compound & system & method & remark & out-of-plane electric field in the film (negative if it opposes the polarization) [MV/cm] \\
\hline
zero-bias junction of w-Al0.86B0.14N(0001) with Ta-terminated TaN(111) on both sides & single-domain film 8 cation planes thick, less abundant cation ordered in zigzag chains, TaN in the rock-salt structure strained to match the film & TASK on r²SCAN+rVV10 geometries & not checked against measurements; an interface reacted & 0.5 \\
MFM capacitor at V = 0 (film: Pca21 ZrO2 (001), both electrodes: TiN (111) with Ti termination) & 8 cation planes thick, rock-salt TiN strained to fit the film, abrupt single-domain model, polarization counted from cubic fluorite, with 1/2 F added for each outermost cation at its top interface, polarized away from the top interface & r²SCAN+rVV10 & not checked against measurements; a band edge is near the Fermi level in r2SCAN+rVV10, so carriers may spill into the film & -2.9 \\
a shorted capacitor of polar (Pca21) HfO2 (001) between Nb-ended NbN(111) electrodes & 8 cation planes thick, rock-salt NbN strained to fit the film, abrupt single-domain model, polarization counted from cubic fluorite & RPBE on r²SCAN+rVV10 geometries & not checked against measurements & 4.7 \\
short-circuited MIM structure (insulator: wurtzite Al0.86B0.14N(0001), electrodes: WSi2(110)) & 8 cation planes thick, ordered alloy with zigzag chains of the rarer cation, tetragonal WSi2 strained to fit the film, single domain & PBEsol on r²SCAN+rVV10 geometries & not checked against measurements; an interface reacted & -2.7 \\